First-principles data

Task: estimate the r2SCAN result for Er2V2O7 (Fd-3m) (remark: only rough, in a semimetal).
Answer: second-largest principal plasma energy ħω_p as a fraction of the largest 1

Q: What does r²SCAN, from the Fermi surface give for TiTa2Mo (Immm)?
A: The average unscreened plasma frequency is 5.66 eV.

Task: estimate the r2SCAN result for Mg5Pd2 (P63/mmc).
Answer: shear modulus of elasticity 27 GPa and modulus of elasticity 72 GPa

Q: What does r2SCAN give for the (100) surface of CuAgZn2 (Fm-3m)?
A: The WF is 4.3 eV.

Task: estimate the r²SCAN+D4 result for Zr3Se (P42/n).
Answer: mean atomic volume 20 Å³ per atom

Q: What does r2SCAN give for the (10-1) surface of Zr2RuGa3 (Pm)?
A: The surface energy σ is 1.6 J/m².

Task: estimate the HSE06 result for BaP8 (P-1).
Answer: calculated E_gap 1.4 eV

Task: estimate the Meep, on r²SCAN result for YRhIn5 (P4/mmm).
Answer: 248 nm extinction ratio as a wire-grid polarizer 21.9 dB and wire grid polarizer transmission (248 nm) 48 %

Task: estimate the HSE06 result for Sm(OH)3 (P63/m) (remark: 4f levels left out).
Answer: calculated E_gap 5.5 eV

Task: estimate the r²SCAN+rVV10 result for Cu2MgGeTe4 (I-42m).
Answer: mass density 5.44 g/cm3, energy above the lowest-energy combination of other phases 31 meV per atom and atomization energy per atom 3.33 eV per atom

Q: What does phonons alone in r²SCAN, at 300 K give for LaSc4Ag5 (P4/mmm)?
A: The electron MFP at 300 K (r²SCAN, incl. SOC correction if any) is 3.8 nm and the electron-phonon resistivity ρ_e-ph at T = 300 K is 35.77 μΩ·cm.

Q: What does r2SCAN give for PrPa2O6 (P-3m1) (remark: 4f moments left out; the magnetic order is undecided)?
A: The magnetization M is 0.1 μ_B/atom.